FeGa4Al (I4/mcm), +2% uniaxial strain along [110] by DFT (PBEsol) => a-axis lattice constant 6.253 angstrom, c 9.455 angstrom, volumetric mass density 6.501 g/cm^3, mean nearest-neighbor separation 2.495 angstrom, shortest bond length from Al to its first coordination sphere 2.364 angstrom, maximum distance from Al to its first-shell neighbors 2.364 angstrom
RuCa₄O₆ (R-3c, rhombohedral) by HSE06 hybrid DFT => maximum local spin moment 1.561 μB
InZn₂Y₂ (P4/mbm, tetragonal) by DFT (PBEsol) => volumetric mass density 6.412 g/cm^3, mean nearest-neighbor separation 2.754 angstrom, a-axis lattice constant 7.119 angstrom, c 4.327 angstrom, mean radius of the first coordination shell around the zinc site 2.494 angstrom
Ta₃Ba₄NaO₁₂ (Im-3m, cubic), shear strain of +1.5% between the [110] and [001] directions by r2SCAN meta-GGA (remark: doubtful) => hole effective mass m_h* harmonically averaged over directions 1.121 m_0
TiLiK₂Cl₆ (P-3m1, trigonal) by HSE06 hybrid DFT => magnetic moment 0.10 μB/atom
Y₂Na₂SbCl₅ (I4/mmm, tetragonal), at 1 gigapascals by rev-vdW-DF2 => atomic volume 28.1 Å3/atom
Mg3Zn3S2Se4 (Cm) by HSE06 hybrid DFT => theoretical direct gap E_g,dir 3.051 eV
LuCsCl₂Br₂ (R3m, rhombohedral), at 0.5 gigapascals by HSE06@PBE => theoretical direct gap E_g,dir 5.902 eV